PBE+D3(BJ) predicts that TaWS<sub>4</sub> (P-6m2) ((0001)-plane biaxial strain: +1%, cell clamped out of plane) has a mean distance to the nearest neighbour of 2.444 Å, a shortest distance from Ta to its first shell of neighbours of 2.458 Å and a longest distance from Ta to its first shell of neighbours of 2.458 Å.

DFT-r2SCAN gives ordered Zr<sub>0.25</sub>Hf<sub>0.75</sub>O<sub>2</sub> (Immm) (cell parameters taken from ZrTi<sub>3</sub>O<sub>8</sub>) a mean distance to the nearest neighbour of 1.991 Å and a mean distance from the Hf site to its 6 nearest neighbours of 1.997 Å.

DFT-r2SCAN predicts that a sheet of SnS2 (+1.5% biaxial strain in its plane) has a mean distance to the nearest neighbour of 2.590 Å, a height between the outermost atoms of 2.887 Å, a shortest distance from Sn to its first shell of neighbours of 2.590 Å and a longest distance from Sn to its first shell of neighbours of 2.590 Å.

DFT-PBEsol gives a 2D sheet of In<sub>2</sub>SbAsSe<sub>3</sub>Te<sub>3</sub> a mean distance to the nearest neighbour of 2.722 Å, a height between the outermost atoms of 6.870 Å, a lattice constant a of 4.087 Å, a lattice constant b of 7.024 Å and a mean distance from the In site to its 6 nearest neighbours of 2.926 Å.

DFT-PBE gives NaLaZr<sub>2</sub>O<sub>6</sub> (I-42m) (cell parameters taken from NaLaRu<sub>2</sub>O<sub>6</sub>) a mean distance to the nearest neighbour of 2.088 Å and a mean distance from the Zr site to its 6 nearest neighbours of 2.018 Å.

PBE+D3(BJ) predicts that Mo<sub>3</sub>SnS<sub>5</sub>Se<sub>3</sub> (P3m1) (ε = -3% along [11-20], all other strain components zero) has a mean distance to the nearest neighbour of 2.473 Å, a shortest distance from Se to its first shell of neighbours of 2.517 Å and a longest distance from Se to its first shell of neighbours of 2.545 Å.

DFT-PBE predicts that Sc3YN (Pm-3m) (on the lattice of Sc3InN) has a mean distance to the nearest neighbour of 2.422 Å and a mean distance from the Y site to its 12 nearest neighbours of 3.163 Å.

DFT-PBEsol predicts that Lu<sub>2</sub>CoAl<sub>8</sub> (P4/mmm) ([100]–[001] shear strain: +2.25%) has a mean distance to the nearest neighbour of 2.690 Å, a shortest distance from Co to its first shell of neighbours of 2.419 Å and a longest distance from Co to its first shell of neighbours of 2.454 Å.

DFT-PBE gives a 2D sheet of bismuth chloride (+1.6% in-plane uniaxial strain perpendicular to the shortest lattice vector, other dimensions fixed) a mean distance to the nearest neighbour of 2.754 Å, a height between the outermost atoms of 3.127 Å, a shortest distance from Cl to its first shell of neighbours of 2.754 Å and a longest distance from Cl to its first shell of neighbours of 2.757 Å.

DFT-PBEsol gives Mg<sub>2</sub>ZrO<sub>4</sub> (Imma) (ε = +3% along [010], all other strain components zero) a mean distance to the nearest neighbour of 2.058 Å, a shortest distance from O to its first shell of neighbours of 2.032 Å and a longest distance from O to its first shell of neighbours of 2.149 Å.

PBE+D3(BJ) gives WMoN<sub>2</sub>F<sub>2</sub> (P-6m2) a mean distance to the nearest neighbour of 2.145 Å, a lattice constant a of 2.872 Å and a mean distance from the F site to its 3 nearest neighbours of 2.266 Å.

DFT-PBEsol gives a 2D sheet of germanium telluride (ε<sub>biax</sub> = -1% in plane) a mean distance to the nearest neighbour of 2.698 Å, a height between the outermost atoms of 3.070 Å, a shortest distance from Te to its first shell of neighbours of 2.698 Å and a longest distance from Te to its first shell of neighbours of 3.044 Å.

DFT-PBE gives Li4PbSe2I2 (P4/mmm) (+3.6% uniaxial strain along [100], other dimensions held) a mean distance to the nearest neighbour of 2.729 Å, a shortest distance from I to its first shell of neighbours of 3.099 Å and a longest distance from I to its first shell of neighbours of 3.391 Å.

DFT-PBE predicts that ScNi6AsP3 (P-6) (on the lattice of ScRh6AsP3) has a mean distance to the nearest neighbour of 2.342 Å and a mean distance from the Ni site to its first shell of neighbours of 2.653 Å.

DFT-PBE predicts that MgGeZn2O4 (P3m1) (on the lattice of MgCdZn2O4) has a mean distance to the nearest neighbour of 2.026 Å and a mean distance from the Ge site to its 4 nearest neighbours of 2.242 Å.

DFT-PBEsol predicts that Ti<sub>2</sub>CrN<sub>3</sub> (P-3m1) (cell parameters taken from Ti<sub>2</sub>MoN<sub>3</sub>) has a mean distance to the nearest neighbour of 2.104 Å and a mean distance from the Cr site to its 6 nearest neighbours of 2.083 Å.

DFT-PBEsol gives Na6SiWO8 (P2) (+1% biaxial strain in the (100) plane, other dimensions held) a mean distance to the nearest neighbour of 1.959 Å, a shortest distance from W to its first shell of neighbours of 1.853 Å and a longest distance from W to its first shell of neighbours of 1.878 Å.

DFT-r2SCAN predicts that Ba<sub>2</sub>PdO<sub>3</sub> (Immm) ((001)-plane biaxial strain: +3%, cell clamped out of plane) has a mean distance to the nearest neighbour of 2.271 Å, a shortest distance from Pd to its first shell of neighbours of 2.063 Å and a longest distance from Pd to its first shell of neighbours of 2.114 Å.

DFT-PBE predicts that rutile vanadium dioxide (cell parameters taken from GeO<sub>2</sub>) has a mean distance to the nearest neighbour of 1.905 Å and a mean distance from the V site to its 6 nearest neighbours of 1.921 Å.

DFT-PBE gives Ga<sub>3</sub>Al<sub>3</sub>P<sub>5</sub>As (Pmm2) (ε = +1% along [100], all other strain components zero) a mean distance to the nearest neighbour of 2.396 Å, a shortest distance from Al to its first shell of neighbours of 2.379 Å and a longest distance from Al to its first shell of neighbours of 2.468 Å.

DFT-PBEsol predicts that rhombohedral Sb (R-3m) (+2% biaxial strain in the (0001) plane, other dimensions held) has a mean distance to the nearest neighbour of 2.959 Å, a shortest distance from Sb to its first shell of neighbours of 2.959 Å and a longest distance from Sb to its first shell of neighbours of 3.350 Å.

DFT-PBE gives a 2D sheet of Zn<sub>2</sub>In<sub>2</sub>S<sub>5</sub> (ε<sub>biax</sub> = +1% in plane) a mean distance to the nearest neighbour of 2.420 Å, a height between the outermost atoms of 12.60 Å, a shortest distance from In to its first shell of neighbours of 2.488 Å and a longest distance from In to its first shell of neighbours of 2.741 Å.

DFT-PBEsol gives SnGe (P3m1) (+2.4% biaxial strain in the (0001) plane, other dimensions held) a mean distance to the nearest neighbour of 2.644 Å, a shortest distance from Sn to its first shell of neighbours of 2.668 Å and a longest distance from Sn to its first shell of neighbours of 2.831 Å.

DFT-PBEsol predicts that Ti<sub>3</sub>SiO<sub>8</sub> (Cmmm) ([010]–[100] shear strain: +1.2%) has a mean distance to the nearest neighbour of 1.858 Å, a shortest distance from O to its first shell of neighbours of 1.788 Å and a longest distance from O to its first shell of neighbours of 1.978 Å.